First-principles data

| Compound | Space group | Case | Theory | Remark | Result |
|---|---|---|---|---|---|
| RbCuGe2 | P4_2/mmc | - | r2SCAN | doubtful: it relaxed to a cell whose proportions differ from the given one's by over 8% | formation energy 0.5 eV per atom |
| CrFe2Rh | I4/mmm | - | PBEsol | doubtful | minimum optical phonon frequency ω_min at the Γ point (imaginary modes negative) 176.2 cm^-1 |
| Lu2Se3 | R-3m | - | rev-vdW-DF2 | - | volume 28 Å3/atom |
| MnAl2PbO6 | R3 | - | PBEsol | not the ground state | c44 64.96 GPa; maximum atom-resolved spin moment 2.489 μ_B; isotropic Poisson ratio (VRH) 0.296; longitudinal acoustic velocity (polycrystalline average) 6.563 km/s; transverse sound velocity v_t of the polycrystalline aggregate 3.531 km/s; Debye characteristic temperature from elastic data 540.5 K |
| PtNi7 | P-6m2 | - | LDA | - | c13 173.5 GPa; c33 417.3 GPa; c44 63.90 GPa; maximum atom-resolved spin moment 0.694 μ_B; magnetocrystalline anisotropy energy (positive for an easy axis) 0.003 meV atom⁻¹; magnetocrystalline anisotropy energy density (positive for an easy axis) 0.049 MJ/m³ |
| lanthanum yttrium oxide | R-3 | -0.75% biaxial strain in the (11-20) plane | PBEsol | doubtful | hole eff. mass (directional harmonic avg.) 1.427 m0 |
| Ag4PbGeS6 | Cm | at 8 GPa | r2SCAN | - | calculated electronic band gap 0.0 eV |
| stillwellite-type lead borophosphate | - | at 6 GPa | PBEsol | - | calculated electronic band gap 4.7 eV |